## HfZrN2 in C2/m, C2/m ordering
r²SCAN results
calculated density: 10.49 g/cc
mean nearest-neighbour distance: 2.244 Å
lattice parameter a: 5.581 Å
unit-cell edge length b: 9.647 Å
lattice constant c: 5.568 Å
conventional unit cell angle β: 109.4 °

## BaAl2SnO6 in R32
MACE-MPA-0+D3(BJ) (machine-learned potential) results
volume per atom: 11 Å³ per atom

## hexagonal BaVSe3, (0001) in-plane biaxial strain of +2%, no out-of-plane cell relaxation
PET-OMat-S (machine-learned potential) results
strain energy: 5.759 meV per atom
mean in-plane normal stress in the tension-positive convention: 1.700 GPa

## LuScTa2O8 in P2
PBE results
reciprocal of the direction-averaged inverse hole effective mass: 2.319 m0